DFT results

crystal & system & functional & remark & ΔE for moving the solute from its most stable bulk Ru site to the segregation site (negative = downhill) [eV] \\
\hline
aluminum diffusion along the (10-12)[1-210] symmetric tilt grain boundary in hexagonal close-packed ruthenium & - & r2SCAN meta-GGA & this method missed its lab check & -0.59 \\
Ga transport along the coincidence interface of Ru(0001) with TiN(111), Ti-terminated & periodic interface cell with 16:13 surface cells, 13.9° between the lattices, TiN strain 0.3% × 0.3% & DFT (PBEsol) & the same calculation in r2SCAN missed its lab check; an idealized interface & -0.57 \\